Computed values

- Mo3Pd (Pm-3n, #223): SevenNet-0 (machine-learned potential) vL (polycrystal) 5.571 km/s, isotropic aggregate VS 2.194 km/s, ΘD (elastic) 295.6 K
- fcc Ir (Fm-3m, #225): MACE-MPA-0 (machine-learned potential) vL (polycrystal) 5.808 km/s, isotropic aggregate VS 3.199 km/s, ΘD (elastic) 436.9 K; vs experimental value: longitudinal speed of sound = 5.38 km/s (fcc, 293 K), transverse speed of sound = 3.14 km/s (cubic, 0 K), Debye temperature = 429.62 K (from elastic constants, zero-temperature value, extrapolated from 4 K)
- LaAlSe3 (Pm-3m): SevenNet-l3i5 (machine-learned potential) vL (polycrystal) 4.784 km/s, isotropic aggregate VS 2.621 km/s, ΘD (elastic) 301.7 K
- CuFeBi (P4/nmm, #129): r2SCAN vL (polycrystal) 3.410 km/s, isotropic aggregate VS 1.810 km/s, ΘD (elastic) 231.7 K
- Rh2MnIn (P4/mmm, #123): PBEsol vL (polycrystal) 5.304 km/s, isotropic aggregate VS 2.792 km/s, ΘD (elastic) 378.4 K
- MgCa (Pm-3m): r2SCAN vL (polycrystal) 5.324 km/s, isotropic aggregate VS 3.105 km/s, ΘD (elastic) 325.1 K
- Pd2NiGa (P4/mmm, #123): PBEsol vL (polycrystal) 5.026 km/s, isotropic aggregate VS 2.368 km/s, ΘD (elastic) 334.9 K
- MnRu3Al2 (P4/mmm, #123): PBEsol (remark: not the ground state) vL (polycrystal) 6.697 km/s, isotropic aggregate VS 3.747 km/s, ΘD (elastic) 528.3 K